Calculated properties

According to MACE-MPA-0+D3(BJ) (machine-learned potential), a nanosheet of ordered MoSSe0.5Te0.5 in Pm (4 layers) has a cleaving energy of 0.57 J m-2.

According to r2SCAN+D3(BJ), a sheet of ScSe2 in P-1 (2 layers) has a cleaving energy of 0.40 J m-2.

At the PET-OMat-S+D3(BJ) (machine-learned potential) level, a nanosheet of Sb2SSe2 in R3m (3 layers) shows a cleaving energy of 0.36 J m-2.

According to DFT (LDA), a nanosheet of Sb2STe2 in R-3m (2 layers) has a cleaving energy of 0.28 J m-2.

According to r2SCAN+D3(BJ), a nanosheet of C3NH5Br in P-1 (2 layers) has a cleaving energy of 0.32 J m-2.

At the rev-vdW-DF2 level, a sheet of ZrSe5 in Cmcm (1 layer) shows a cleaving energy of 0.25 J m-2.

At the PET-OMAD-S+D3(BJ) (machine-learned potential) level, a nanosheet of ordered Hf0.8Ti0.2S0.2Se1.8 in Cm (2 layers) shows a cleaving energy of 0.77 J m-2.

At the r2SCAN+D3(BJ) level, a nanosheet of TiMoReS6 in Cm (1 layer) shows a cleaving energy of 0.46 J m-2.

According to r2SCAN+D3(BJ), a nanosheet of HfBiTe in R-3m (3 layers) has a cleaving energy of 0.44 J m-2.

At the rVV10 level, a nanosheet of Nb2TiSe6 in C2/m (1 layer) shows a cleaving energy of 0.49 J m-2.

According to PET-MAD-S 1.6+D3(BJ) (machine-learned potential), a nanosheet of PoSbBr in P3m1 (1 layer) has a cleaving energy of 0.39 J m-2.

At the rVV10 level, a nanosheet of MoVSe2Te2 in Pm (2 layers) shows a cleaving energy of 0.47 J m-2.